Within HSE, NaCaNd3GeS4 (Cm) (remark: 4f levels left out) is found to have a calculated min. direct gap of 0.57 eV and a calculated band gap including spin-orbit coupling of 0.52 eV.